Computed values

MgHfSb (space group P4/nmm) was studied in LDA, where its calculated band gap equals 0.00 eV. tetragonal In₃Ir₂Ag (space group P4/mmm) was studied in LDA, where its energy of formation equals -0.02 eV per atom. Within PET-OMat-S (machine-learned potential), rhombohedral SrCaO₂ (space group R-3m) is found to have a shear modulus (Hill average) of 60.99 GPa, a Young's modulus (Hill average) of 149.8 GPa, an elastic constant C11 of 170.8 GPa, an elastic constant C12 of 53.12 GPa, an elastic constant C13 of 50.70 GPa and an elastic constant C33 of 176.2 GPa. rhombohedral Pb₃SnTe₄ (space group R-3m) was studied in HSE06 (remark: doubtful), where its hole mass (harmonic mean over directions) equals 0.105 m_e. Within LDA, rhombohedral HfPd₂Te₆ (space group R-3) is found to have a volume of 25.2 Å³ per atom. Within PET-OMAD-S (machine-learned potential), orthorhombic NbRh₅ (space group Cmmm) ((001)-plane biaxial strain: -1.2%) (remark: without LO-TO splitting) is found to have a top optical phonon of 252 cm⁻¹. Within MACE-MPA-0 (machine-learned potential), rhombohedral LaYBi₂ (space group R-3m) (remark: without LO-TO splitting) is found to have a top optical phonon of 154 cm⁻¹. Within mBEEF, monoclinic Gd₄O₄SeS (space group C2/m) is found to have a largest spin moment on one atom of 6.829 μB. anticotunnite Li₂O ((001)-plane biaxial strain: -2.4%) was studied in HSE06+BSE, where its binding energy of the lowest direct exciton equals 0.989 eV, its energy of the lowest bright exciton equals 6.836 eV and its refractive index at 589 nm with excitons equals 1.800. When unstrained Li2O (antifluorite (C1), Fm-3m) is measured, the refractive index is 1.644 (at 589 nm). wurtzite CdS (space group P6₃mc) was studied in r2SCAN, where its mean lattice thermal conductivity at 300 K equals 15.01 W/(m K), its lattice thermal conductivity across the c axis at 300 K equals 14.95 W/(m K), its lattice thermal conductivity along the c axis at 300 K equals 15.13 W/(m K) and its mean lattice thermal conductivity at 300 K with a single isotope of each element equals 15.80 W/(m K). As measured, it has a thermal conductivity of 15.9 W/(m K) (287 K), a thermal conductivity of 14 W/(m K) (greenockite, in the basal plane) and a thermal conductivity of 20 W/(m K) (along c, 300 K). Within r²SCAN-L, tetragonal PtPd₂Ga (space group P4/mmm) is found to have a density of states within about 0.2 eV of the Fermi level of 0.890 states/eV per atom and a mean Fermi velocity of 3.260 10⁵ m/s. orthorhombic InAlPBi (space group P222₁) was studied in r2SCAN, where its shear modulus (Hill average) equals 27.41 GPa, its Young's modulus (Hill average) equals 70.41 GPa, its Poisson's ratio (Hill average) equals 0.284, its longitudinal speed of sound in a polycrystal equals 4.042 km/s, its transverse speed of sound in a polycrystal equals 2.219 km/s and its elastic Debye temperature equals 241.2 K.